DFT results

At the DFT (r2SCAN) level, CdBeS2 [P-4m2] (at 300 K) shows a phonon thermal conductivity in the a direction inside one 100 nm grain of 8.5 W/(m K), a b-axis lattice thermal conductivity of a single 100 nm grain of 8.5 W/(m K) and a lattice contribution to the thermal conductivity along c within one grain of size 100 nm of 3.9 W/(m K).

According to HSE06 with spin–orbit coupling, n-type carriers in Sb2SeS2 [R-3m] has a peak thermoelectric power factor per relaxation time at room temperature of 6.7 ×10¹⁰ W/(m K² s), a peak thermoelectric power factor per relaxation time at 600 K of 27 ×10¹⁰ W/(m K² s) and a peak thermoelectric power factor per relaxation time at 900 K of 53 ×10¹⁰ W/(m K² s).